Computed values

Sr$_3$MgIr$_2$O$_9$ (No. 164) was studied in r2SCAN (remark: has imaginary modes; without LO-TO splitting), where its highest zone-center phonon equals 803 cm⁻¹.

Mg2ZrO4 (C2/m) was studied in r2SCAN (remark: without LO-TO splitting), where its highest zone-center phonon equals 722 cm⁻¹.